Simulation summary

When Zr₃Ta₃N [Fd-3m] is calculated with r²SCAN, the average partial charge on zirconium by Bader partitioning is 1.27 e, the average partial charge on tantalum by Bader partitioning is -0.64 e and the average partial charge on nitrogen by Bader partitioning is -1.89 e.